TASK predicts that O vacancy close to the GaN(0001)/HfO$_2$ interface (0.8 Å inside the a-HfO$_2$ layer, measured from interface 1 with the Ga-face (0001) of GaN) (remark: one site in one model; a metastable level in HSE06; includes a wider rearrangement of the stack; the same calculation in HSE06 missed its lab check) has a +1/0 CTL relative to the GaN VBM of 1.59 eV.
HISS predicts that H_i at the Si$_3$N$_4$/GaN interface for both polarities of GaN (2.5 Å from interface 2 toward the GaN bulk, N-polar GaN(000$\bar{1}$) in contact with Si$_3$N$_4$, +1 charge state bonded to 1 N, -1 charge state bonded to 2 Ga) (remark: one site in one model; a metastable level in HSE06; the H stays a proton, with its electrons on the stack's own atoms; the same calculation in HSE06 missed its lab check) has a +1/0 CTL relative to the GaN VBM of 3.74 eV and a 0/-1 CTL relative to the GaN VBM of 3.25 eV.